{"formula": "cubic elpasolite Cs2KYF6", "xc": "DFT-r2SCAN", "bulk modulus K [GPa]": 34}